DFT results

Within r2SCAN meta-GGA, an In atom (bonded to 6 O; 3.00 Å from the defect) at interstitial H (charge +1; as a hydroxyl; nearest metals Ga at 2.3 Å, Ga at 2.3 Å, Zn at 2.5 Å, In at 2.9 Å and In at 3.0 Å) in amorphous InGaZnO4 of low density (5.53 g/cm³) (remark: such values missed their lab check, which had only other elements; a learned potential made the glass; includes a lasting rearrangement of the glass; the sign means little, as η is near 1) is found to have a quadrupole coupling C_Q of ¹¹⁵In of 104 MHz and a field-gradient asymmetry η of 0.90.

the reaction Ru(chd)(CO)3* → Ru(CO)3* + chd* on Ru(0001) precovered with 7.5 H per nm² (1.59 nm² cell, chd: 1,3-cyclohexadiene) was studied in rev-vdW-DF2 (remark: this method missed its lab check on clean surfaces' barriers; DFT didn't follow the whole path), where its activation barrier from the adsorbed reactant equals 1.71 eV and its energy of the transition state relative to the gas-phase reactant equals -1.80 eV.